## perovskite CuNdO$_{3}$ (Pnma)
r2SCAN meta-GGA results
remark: 4f moments left out
maximum local magnetic moment: 0.74 Bohr magnetons
J$_{s}$: 0.00 T
energy of the lowest non-ferromagnetic order relative to the ferromagnetic state: -117 meV per magnetic atom

## monoclinic H$_{2}$Mn$_{7}$Ti$_{6}$ (C2/m)
r2SCAN meta-GGA results
maximum local magnetic moment: 3.00 Bohr magnetons
J$_{s}$: 0.32 T
absolute DOS spin polarization at E$_{F}$: 6 %